First-principles data

crystal & space group & system & method & density of states N(E) averaged over approximately EF ± 0.4 eV [states/eV per atom] \\
\hline
AuAgInSn & Pmm2 & SL with (m, n) = (1, 1) & PBE+D3(BJ) & 0.335 \\